First-principles data

[RPBE//rev-vdW-DF2] AlBr3 adsorbed on the Al-terminated (110) surface of γ-TiAl (remark: the same calculation in rev-vdW-DF2 missed its lab check on binding energies): harmonic free energy of adsorption at 10 Pa and 200 °C = 0.05 eV, harmonic free energy of adsorption at 10 Pa and 300 °C = 0.31 eV, harmonic free energy of adsorption at 10 Pa and 400 °C = 0.56 eV
[LAK on r²SCAN geometries] amorphous InGaZnO4 of low density (5.24 g/cm³), O atom (bonded to 1 In, 1 Ga and 2 Zn; 3.46 Å from the defect) at an O vacancy holding one H (charge -1; as H on metal; the missing O was bonded to 1 In, 1 Ga and 1 Zn; nearest metals Zn at 1.5 Å, Ga at 1.9 Å, In at 2.2 Å, Zn at 2.7 Å and In at 3.1 Å) (remark: such values missed their lab check; a learned potential made the glass; metals trap two of the electrons, and in HSE06 such forms are almost never as stable as charge +1): ¹⁷O quadrupole coupling constant (C_Q) = 2.69 MHz
[RPBE//PBE0-D3(BJ)] gas-phase reaction Pt(CH2CHCH2)2 → Pt + CH2CHCH2CH2CHCH2 (remark: the same calculation in ωB97M-V missed its lab check on main-group barriers; the saddle lies below the separated products; the products need a change of spin): one-step enthalpy of activation, 298 K = 199.5 kJ/mol
[r²SCAN+rVV10] pristine RuAl (110) facet, Cl atom (bonded to W, and to Ru of the surface; Cl-W 2.32 Å, Cl-surface Ru 2.41 Å) of intact adsorbed WOCl4, coverage 1.00 × 10¹⁴ cm⁻² (remark: at best metastable, as a reacted form is lower): perpendicular height above the outermost heavy atom of the adsorbate-free substrate = 2.6 Å
[DFT-r2SCAN] an O vacancy with added 2 F near the interface of amorphous Al2O3 on bixbyite In2O3(001), 2.4 Å into the bixbyite In2O3 from interface 1 (remark: one site in one model; shallow levels aren't counted): lowest-energy charge state throughout the gap of In2O3 (bixbyite) = 0.00 e
[HSE06 (partly with r²SCAN force constants) + T-matrix and Boltzmann transport] alpha-Ga2O3, tantalum substituting for gallium, +2 charge state, 1 × 10²⁰ defects per cm³, excluding scattering by free carriers, isotropic average (remark: the same calculation in r2SCAN missed its lab check on dopants that give free carriers; the defect's scattering is probably a little low): κL at 200 K = 18.4 W/(m K), κL at 400 K = 9.16 W/(m K), κL at 600 K = 6.31 W/(m K)
[scalar-relativistic r²SCAN] neutral C atom interacting with a neutral W atom in vacuum, classical trajectories on the repulsive branch of the lowest potential curve found, W impinging on stationary C, laboratory impact energy (remark: not checked against measurements): Sn at 1631 eV = 483 eV Å², Sn at 4892 eV = 887 eV Å², Sn at 16306 eV = 1480 eV Å², Sn at 48918 eV = 2080 eV Å²
[HSE06-D3//r²SCAN+rVV10] AlMe2Cl adsorbed on fluorinated hexagonal La2O3(0001), with 15.0 F per nm², molecular adsorption, coverage 0.83 nm⁻² (remark: not checked against measurements; one of several forms of this termination; the surface is metastable, as it has a lower form): adsorption energy with respect to 1/2 (AlMe2Cl)2(g) = -1.14 eV
[ωB97M-V//ωB97X-D3(BJ)] the gas-phase dissociative electron attachment e⁻ + As(OH)2 → As(OH)⁻ + OH (remark: not checked against measurements): thermochemical onset at 0 K = 2.74 eV
[PBEsol ΔSCF on r²SCAN geometries] zircon-type HfSiO4, fluorine substituting for oxygen, charge +1, atom: Si with 3 O at 1.59 Å and 1 F at 1.68 Å, 1.7 Å from the defect (remark: such values missed their lab check; the frozen core may make Si's shifts 10 to 20% too large): ΔEB(Si 2p) relative to the perfect crystal = 1.23 eV
[dielectric-dependent range-separated hybrid r²SCAN] (CH)_Se defect in isolated 1L 1T-PtSe2: favored charge state with the Fermi energy at the gap centre = -1 e, largest stable q (signed) = 1 e, most negative stable charge state = -1 e
[r²SCAN+rVV10] bare Ru(0001), reaction Ta(NMe2)5 → Ta(NMe2)4* + NMe2* (Ta(NMe2)5 = pentakis(dimethylamido)tantalum) at a full inhibitor layer of (dimethylamino)trimethylsilane (bound by SiMe3(NMe2) → SiC5H14N* + ½ H2; 1.9 per nm²), less one molecule per cell,, 1.57 nm² cell (remark: an unconfirmed saddle): atoms-in-molecules (AIM) charge of the reacting Ta atom at the transition state = 2.35 e, atoms-in-molecules (AIM) charge of the reacting N atom at the transition state = -1.11 e
[PBEsol + Landauer transport] hcp Ti bicrystal boundary of symmetric tilt type, GB plane (22-43), tilt axis [1-100] (remark: the same calculation in r2SCAN missed its lab check; its magnetic state is unsure): specific resistance = 2.60 fΩ m², average reflection probability R = 62.5 %, Landauer G/A = 0.2400 ×10¹⁵ S/m²
[DFT-PBEsol] cubic LuB12 (Fm-3m), structure optimized with r2SCAN: mean Fermi velocity vF = 10.6 ×10⁵ m/s
[ωB97M-V//ωB97X-D3(BJ)] the gas-phase dissociative electron attachment e⁻ + InH(OMe) → InH + OCH3⁻ (remark: not checked against measurements): thermochemical onset at 0 K = 0.30 eV
[DFT-PBEsol] otherwise H-covered Si(001)-2×1, band of the twist of BH2 bonded to Ge and Si (one mode per cell) at the reacting site after the step BH3(g) → BH2* + H* (at the two atoms of one dimer (bare Si and bare Ge)), 2.4 nm² cell (remark: the product may have lower forms): vibrational frequency in the harmonic approximation = 654 cm^-1
[scalar-relativistic MP2] neutral Sn atom interacting with a neutral La atom in vacuum, lowest state identified, atoms colliding head-on, vs. initial relative kinetic energy (remark: not checked against measurements): classical turning point at 100 eV = 1.289 Å, classical turning point at 300 eV = 1.009 Å, classical turning point at 1000 eV = 0.741 Å, classical turning point at 3000 eV = 0.534 Å
[DFT-PBEsol] polar orthorhombic (Pca21) HfO2 with uncompensated vacancies on 1.56% of the O sites, (001) film at 0% biaxial strain, Hf32O63 cell, single domain, axis 1 the long one and 3 along the polarization as counted from fluorite (remark: not checked against measurements): elastic stiffness C44 = 91 GPa, elastic stiffness C55 = 93 GPa, elastic stiffness C66 = 134 GPa
[r²SCAN-D4/SMD//B3LYP-D4] silicon–nitrogen bond rupture in a cluster model of polysilazane or hydrogen-rich nitride, SiH2(NH2)-NHSiH3, on reaction with the HF2⁻ anion in aqueous media, 1 M etchant, 3 more waters treated explicitly, associative channel (remark: this method missed its lab check; probably overstates the barrier, as another protonated group would leave first; ωB97M-V's Si-N barriers are far below those from measured etch rates): maximum Gibbs energy rise from the reactants or any minimum to a later transition state at 25 °C = 43.4 kJ/mol, log₁₀(k_TST/s⁻¹) per bond (25 °C, [etchant] = 1 M) = 5.2
[scalar-relativistic CCSD(T)] neutral Fe atom interacting with a neutral Re atom in vacuum, lowest-energy state found, with respect to the isolated atoms (remark: not checked against measurements; lacks spin-orbit coupling, which matters here; less sure, as one determinant describes the pair poorly): interatomic potential energy U(r) at r = 1.6 Å = 4.361 eV, interatomic potential energy U(r) at r = 1.8 Å = 1.717 eV
[r²SCAN with spin–orbit coupling] tetragonal CaNi2Ge2 (I4/mmm) (remark: not checked against measurements): product of bulk resistivity and electron mean free path for current along a, with constant mean free path = 9.08 ×10⁻¹⁶ Ω m², resistivity–mean free path product for transport along c, constant-λ approximation = 11.8 ×10⁻¹⁶ Ω m², product of bulk resistivity and electron mean free path, averaged over current directions, with constant mean free path = 9.84 ×10⁻¹⁶ Ω m²
[B2GP-PLYP-D3(BJ)//ωB97X-D3(BJ)] gas-phase dissociative ionization e⁻ + Ir(acac) → Ir + acac⁺ (rearranged) + 2 e⁻, acac: acetylacetonato (remark: not checked against measurements; includes a large, rough spin-orbit shift): thermochemical onset at 0 K = 11.69 eV
[r²SCAN+rVV10] non-crystalline SiO2 with 4.1 surface OH groups per square nanometer, reaction O-[C3H9Si]* + MoOF4 → O-MoOF3* + [C3H9Si]F at a full inhibitor layer of (dimethylamino)trimethylsilane (bound by SiMe3(NMe2) + H* → SiC3H9* + C2H7N; 2.8 per nm²), supercell area of 1.45 nm² (remark: not checked against measurements; one patch of a glass that a learned potential made; the slab has a lower form): adsorbed-product state energy with respect to the isolated reactants = -0.91 eV
[r²SCAN+rVV10] PH3 adsorbed on the clean α-MoO3(010) surface, molecular adsorption, coverage 0.77 nm⁻²: E_def,surf = 3.13 eV, adsorbate deformation energy = 0.31 eV, adsorbate-surface interaction energy relative to the deformed fragments = -4.36 eV, adsorption energy contribution from nonlocal vdW correlation = -0.18 eV, change in zero-point vibrational energy on adsorption = 0.19 eV, maximum harmonic frequency of the adsorbate = 2516 cm^-1